[PBEsol + Landauer transport] fcc Rh Σ5(001) twist GB with F solute, Rh-site substitution, solute areal density 1.38 nm⁻² (remark: the same calculation in r2SCAN missed its lab check on pure metals' clean boundaries; may not be converged): solute contribution to the specific grain boundary resistance = 0.030 fΩ m², resistance-area product = 0.451 fΩ m², 1 − T̄ (T̄ = mean electron transmission probability) = 51.6 %, G/A (Landauer) = 1.145 ×10¹⁵ S/m²
[PBEsol + Landauer transport] Sn replacing Si at a (110) twin boundary in NiSi (MnP-type), solute coverage 1.47 atoms/nm² (remark: the same calculation in r2SCAN missed its lab check on pure metals' clean boundaries; may not be converged): solute contribution to the specific grain boundary resistance = 0.11 fΩ m², resistance-area product = 1.26 fΩ m², 1 − T̄ (T̄ = mean electron transmission probability) = 43.7 %, G/A (Landauer) = 0.3470 ×10¹⁵ S/m²
[LAK + Landauer transport] substitutional Ti on Si sites at the (131) twin boundary in C54 TiSi₂, 1.37 solute atoms nm⁻², cell setting with a shortest and c longest (remark: the same calculation in r2SCAN missed its lab check on pure metals' clean boundaries; may not be converged): solute contribution to the specific grain boundary resistance = -0.040 fΩ m², resistance-area product = 1.87 fΩ m², 1 − T̄ (T̄ = mean electron transmission probability) = 54.0 %, G/A (Landauer) = 0.2890 ×10¹⁵ S/m²
[r2SCAN + Landauer transport] O-doped Σ7 (321)[-111] symmetric tilt grain boundary of bcc W, interstitial, 2.66 solute atoms/nm² (remark: this method missed its lab check on pure metals' clean boundaries; may not be converged): solute contribution to the specific grain boundary resistance = 0.45 fΩ m², resistance-area product = 1.63 fΩ m², 1 − T̄ (T̄ = mean electron transmission probability) = 57.4 %, G/A (Landauer) = 0.3531 ×10¹⁵ S/m²
[LAK + Landauer transport] C-decorated Σ9 (221)[1-10] symmetric tilt grain boundary in fcc Ir, interstitial, 4.51 solute atoms/nm² (remark: the same calculation in r2SCAN missed its lab check on pure metals' clean boundaries; may not be converged): solute contribution to the specific grain boundary resistance = 0.117 fΩ m², resistance-area product = 0.792 fΩ m², 1 − T̄ (T̄ = mean electron transmission probability) = 60.4 %, G/A (Landauer) = 0.7624 ×10¹⁵ S/m²
[PBEsol + Landauer transport] Co on the Al site at the (101)[010] symmetric tilt grain boundary of θ-CuAl₂, solute coverage 1.08 atoms/nm² (remark: the same calculation in r2SCAN missed its lab check on pure metals' clean boundaries; a lower structure of the clean boundary exists; what a magnetic solute adds depends strongly on the functional; the functionals differ on the solute's moment; may not be converged; its magnetic state is unsure): solute contribution to the specific grain boundary resistance = 0.047 fΩ m², resistance-area product = 0.685 fΩ m², 1 − T̄ (T̄ = mean electron transmission probability) = 40.9 %, G/A (Landauer) = 0.5975 ×10¹⁵ S/m²
[PBEsol + Landauer transport] Mo at the Σ3 (111)[1-10] symmetric tilt grain boundary (coherent twin) in fcc Cu, substituting for Cu, 1.51 solute atoms per nm² (remark: the same calculation in r2SCAN missed its lab check on pure metals' clean boundaries; the solute hardly binds there; the solute's site lies off the boundary plane; may not be converged): solute contribution to the specific grain boundary resistance = 0.49 fΩ m², resistance-area product = 0.517 fΩ m², 1 − T̄ (T̄ = mean electron transmission probability) = 36.5 %, G/A (Landauer) = 0.7070 ×10¹⁵ S/m²
[r2SCAN + Landauer transport] O at the asymmetric 33.6° grain boundary (-2 -13 5)/(-3 -3 2) (Σ33) in bcc Mo, lowest arrangement found, 1.43 solute atoms per nm² (remark: this method missed its lab check on pure metals' clean boundaries): solute contribution to the specific grain boundary resistance = 0.096 fΩ m², resistance-area product = 0.934 fΩ m², average electron reflection coefficient, incident from the (-2 -13 5) grain = 53.5 %, average electron reflection coefficient, incident from the (-3 -3 2) grain = 52.8 %, G/A (Landauer) = 0.5689 ×10¹⁵ S/m²
[LAK + Landauer transport] interstitial fluorine impurity at a Σ5 [001](210) symmetric tilt boundary in RuAl (CsCl structure), solute coverage 0.84 atoms/nm² (remark: the same calculation in r2SCAN missed its lab check on pure metals' clean boundaries; may not be converged; the boundary changed form in its last relaxation): solute contribution to the specific grain boundary resistance = 0.070 fΩ m², resistance-area product = 2.01 fΩ m², 1 − T̄ (T̄ = mean electron transmission probability) = 72.8 %, G/A (Landauer) = 0.3614 ×10¹⁵ S/m²
[PBEsol + Landauer transport] interstitial O at the Σ5 (310)[001] symmetric tilt grain boundary in L12 Al3Sc, 0.95 solute atoms per nm² (remark: the same calculation in r2SCAN missed its lab check on pure metals' clean boundaries; may not be converged): solute contribution to the specific grain boundary resistance = 0.040 fΩ m², resistance-area product = 1.80 fΩ m², 1 − T̄ (T̄ = mean electron transmission probability) = 51.1 %, G/A (Landauer) = 0.2844 ×10¹⁵ S/m²
[r2SCAN + Landauer transport] C impurity at the hcp Ru (10-11)[1-210] symmetric tilt GB, interstitial, 7.6 solute atoms/nm² (remark: this method missed its lab check on pure metals' clean boundaries; the solute changed the boundary's structure; may not be converged): solute contribution to the specific grain boundary resistance = 0.388 fΩ m², resistance-area product = 0.672 fΩ m², 1 − T̄ (T̄ = mean electron transmission probability) = 52.2 %, G/A (Landauer) = 0.7761 ×10¹⁵ S/m²
[r2SCAN + Landauer transport] P substituting for Ni at the Σ3 (111)[1-10] symmetric tilt grain boundary in CsCl-type NiAl, solute coverage 3.52 atoms/nm² (remark: this method missed its lab check on pure metals' clean boundaries; may not be converged): solute contribution to the specific grain boundary resistance = 0.456 fΩ m², resistance-area product = 1.16 fΩ m², 1 − T̄ (T̄ = mean electron transmission probability) = 55.6 %, G/A (Landauer) = 0.4808 ×10¹⁵ S/m²
[r2SCAN + Landauer transport] interstitial F at the Σ3 (112)[1-10] symmetric tilt grain boundary in fluorite CoSi2, solute coverage 0.96 atoms/nm² (remark: this method missed its lab check on pure metals' clean boundaries; may not be converged): solute contribution to the specific grain boundary resistance = 0.1 fΩ m², resistance-area product = 1.81 fΩ m², 1 − T̄ (T̄ = mean electron transmission probability) = 59.4 %, G/A (Landauer) = 0.3287 ×10¹⁵ S/m²